crystal & symmetry & functional & density of states N(E) averaged over approximately E_F ± 0.2 eV [states/eV per atom] \\
\hline
TaZrHfS6 & P3m1, no. 156 & DFT-r2SCAN & 0.267 \\